{"compound": "CH₃Cl₃Sn", "space_group": "Pnma", "method": "r2SCAN+rVV10", "calculated Eg^dir [eV]": 4.21, "calculated electronic band gap Eg with SOC included [eV]": 4.20}
{"compound": "Ni₂YLaP₂", "space_group": "P-3m1", "method": "DFT (r2SCAN)", "G [GPa]": 58.8, "E [GPa]": 152, "Poisson's coefficient ν": 0.29, "crystal density [g/cm³]": 6.29, "bulk modulus B [GPa]": 121, "AU": 0.13}
{"compound": "RuMn₃Cu₃CaO₁₂", "space_group": "R-3", "method": "r2SCAN+U", "principal component of the electric field gradient at the calcium site [×10²¹ V/m²]": 0.75, "Ca-site field-gradient asymmetry parameter": 0.00, "unsigned quadrupole coupling constant (QCC) of Ca [MHz]": 0.742, "highest ν_NQR(Ca) [MHz]": 0.159, "principal component of the electric field gradient at the copper site [×10²¹ V/m²]": -9.35, "Cu-site field-gradient asymmetry parameter": 0.18}
{"compound": "Cs3K2NaI6", "space_group": "C2/m", "method": "r2SCAN+rVV10", "unsigned quadrupole coupling constant (QCC) of Na [MHz]": 0.262, "highest ν_NQR(Na) [MHz]": 0.140}
{"compound": "CrY₂K₃Se₆", "space_group": "C2/m", "method": "r2SCAN+rVV10", "NV (300 K) [cm^-3]": 2.6e+19, "energy separation to the next valence band of the same spin [eV]": 0.00, "energy separation between the spin-up and spin-down valence-band maxima [eV]": 0.05}
{"compound": "Nb3WMo4", "space_group": "P4/mmm", "method": "DFT (r2SCAN)", "wavelength at the reflectance minimum [nm]": 550, "reflectance R(λ_dip) [%]": 53}
{"compound": "SrBi2Mo4O16", "space_group": "C2/c", "method": "DFT (r2SCAN)", "bulk-to-shear modulus ratio": 1.83, "speed of sound (longitudinal) [km s⁻¹]": 3.78, "speed of sound (transverse waves) [km s⁻¹]": 2.12, "Debye velocity [km s⁻¹]": 2.36, "T_Debye [K]": 292, "minimum lattice thermal conductivity [W m-1 K-1]": 0.77}
{"compound": "ZnCo₂CrC", "space_group": "P4/mmm", "method": "DFT (r2SCAN)", "principal component of the electric field gradient at the chromium site [×10²¹ V/m²]": -8.19, "Cr-site field-gradient asymmetry parameter": 0.00, "unsigned quadrupole coupling constant (QCC) of Cr [MHz]": 29.7, "highest ν_NQR(Cr) [MHz]": 14.9, "principal component of the electric field gradient at the cobalt site [×10²¹ V/m²]": -5.86, "Co-site field-gradient asymmetry parameter": 0.30}
{"compound": "IrZnTeO₆", "space_group": "P-31c", "method": "DFT (r2SCAN)", "calculated band gap [eV]": 0.21}
{"compound": "ZnFeV", "space_group": "I4mm", "method": "DFT (r2SCAN)", "local magnetic moment on V [Bohr magnetons]": -1.73, "local magnetic moment on Fe [Bohr magnetons]": 2.57, "local magnetic moment on Zn [Bohr magnetons]": -0.04}
{"compound": "Eu4Mg3H14", "space_group": "P-62m", "method": "DFT (r2SCAN)", "bulk-to-shear modulus ratio": 1.47, "speed of sound (longitudinal) [km s⁻¹]": 4.37, "speed of sound (transverse waves) [km s⁻¹]": 2.61, "Debye velocity [km s⁻¹]": 2.89, "T_Debye [K]": 377, "minimum lattice thermal conductivity [W m-1 K-1]": 1.0}
{"compound": "BiGa₃Au₄Ba₂", "space_group": "P-4m2", "method": "DFT (r2SCAN)", "ε″ (interband, 0.5 eV)": 95, "ε″ (interband, 0.75 eV)": 56, "ε″ (interband, 1 eV)": 33, "ε″ (interband, 1.25 eV)": 26, "ε″ (interband, 1.5 eV)": 23, "ε″ (interband, 2 eV)": 19}
{"compound": "FeLaBaO₄", "space_group": "I4mm", "method": "r2SCAN+U shifted to the HSE06 gap", "optical absorption edge at 1 μm⁻¹ (direct transitions only) [eV]": 3.68, "calculated absorption onset energy minus bandgap [eV]": 0.20, "optical absorption edge at 10 μm⁻¹ (direct transitions only) [eV]": 4.35, "coefficient of direct absorption for 589 nm light [per μm]": 0.00, "theoretical maximum power conversion efficiency of a 0.5 μm thick solar cell from direct absorption [%]": 0.7}
{"compound": "Ga₂Rh₂Sr₃", "space_group": "Pbcm", "method": "DFT (r2SCAN)", "N_4d(EF) of Sr in states/(eV·Sr atom)": 0.28, "N_4d(EF) of Rh in states/(eV·Rh atom)": 0.32, "N_4s(EF) of Ga in states/(eV·Ga atom)": 0.026, "N_4p(EF) of Ga in states/(eV·Ga atom)": 0.60}
{"compound": "InRhBa₄", "space_group": "C2/c", "method": "DFT (r2SCAN)", "N_5d(EF) of Ba in states/(eV·Ba atom)": 0.46, "N_4d(EF) of Rh in states/(eV·Rh atom)": 0.23, "N_5s(EF) of In in states/(eV·In atom)": 0.018, "N_5p(EF) of In in states/(eV·In atom)": 0.46}
{"compound": "Ag2SiF8", "space_group": "C2/m", "method": "DFT (r2SCAN)", "DOS effective mass md* of the conduction band [m0]": 6.6, "NC (300 K) [cm^-3]": 4.3e+20, "energy difference from the first conduction band to the next with the same spin [eV]": 0.11, "effective mass of a hole (m*h) [m0]": 3.0, "hole DOS effective mass [m0]": 7.9, "NV (300 K) [cm^-3]": 5.6e+20}
{"compound": "ZnCa₂Ge", "space_group": "P2₁/m", "method": "DFT (r2SCAN)", "reflectance at 450 nm [%]": 48, "reflectance at 550 nm [%]": 54, "reflectance at 633 nm [%]": 58, "reflectance at 650 nm [%]": 59}
{"compound": "Pt₄Mg₇Ca₃", "space_group": "C2/m", "method": "DFT (r2SCAN)", "Drude plasma frequency [eV]": 3.89, "Fermi velocity vF (rms) [×10⁵ m/s]": 5.76, "resistivity–mean free path product (ρλ) [×10⁻¹⁶ Ω m²]": 20.2, "ωp,min [eV]": 3.41, "largest principal value of ωp [eV]": 4.29, "ρ0λ along the best axis [×10⁻¹⁶ Ω m²]": 16.6}
{"compound": "SrAl2Po4", "space_group": "Cccm", "method": "r2SCAN+rVV10", "principal component of the electric field gradient at the strontium site [×10²¹ V/m²]": 1.83, "Sr-site field-gradient asymmetry parameter": 0.63, "unsigned quadrupole coupling constant (QCC) of Sr [MHz]": 13.5, "highest ν_NQR(Sr) [MHz]": 2.18, "principal component of the electric field gradient at the aluminum site [×10²¹ V/m²]": -0.127, "Al-site field-gradient asymmetry parameter": 0.93}
{"compound": "CuRb₂Fr₂O₂", "space_group": "C2/m", "method": "r2SCAN+rVV10", "NN Cu–O separation [Å]": 1.80, "NN Rb–O separation [Å]": 2.77, "NN Fr–O separation [Å]": 2.97}
{"compound": "RuSmSi", "space_group": "P4/nmm", "method": "DFT (r2SCAN)", "mean imaginary dielectric constant ε₂ due to interband transitions at wavelengths of 800 to 2500 nm": 24}
{"compound": "Au₂Rh₂La₃Ge₄", "space_group": "Immm", "method": "DFT (r2SCAN)", "NN Rh–Ge separation [Å]": 2.47, "shortest Ge–Ge distance [Å]": 2.52, "NN Au–Ge separation [Å]": 2.53, "NN La–Ge separation [Å]": 3.27}
{"compound": "Cs2(O2)Br", "space_group": "C2/m", "method": "r2SCAN+rVV10", "E above hull [meV atom⁻¹]": 36, "cohesive energy (E_coh) [eV/atom]": 3.15, "crystal density [g/cm³]": 3.85}
{"compound": "Bi₂InPt₇P₂", "space_group": "I4/mmm", "method": "DFT (r2SCAN)", "V/N [Å^3/atom]": 19.2}